Crystal & Space group & Theory & Reflectivity at 450 nm [%] & Reflectivity at 550 nm [%] & Reflectivity at 633 nm [%] & Reflectivity at 650 nm [%] \\
\hline
Pt4Co5 & No. 139 & DFT (r2SCAN) & 66 & 68 & 70 & 70 \\
VMnFeCo & F-43m & DFT (r2SCAN) & 56 & 57 & 56 & 55 \\